According to scalar-relativistic Hartree-Fock, an isolated neutral Cl–Zn atom pair (spin-polarized (unrestricted), lowest state found) (remark: unlike r2SCAN's) has a net number of unpaired spins at a separation of 0.35 Å of 3.
According to r2SCAN, the 96 O atoms in non-crystalline InGaZnO4 formed by cooling at 270 kelvin per picosecond (pristine, quenched model 7) (remark: such values missed their lab check; a learned potential made the glass) has an average absolute nuclear quadrupole coupling constant C_Q of ¹⁷O across all sites of 3.76 MHz, a mean abs(C_Q) of ¹⁷O (46 sites, O–metal CN = 3) of 4.94 MHz and a mean abs(C_Q) of ¹⁷O (48 sites, O–metal CN = 4) of 2.70 MHz.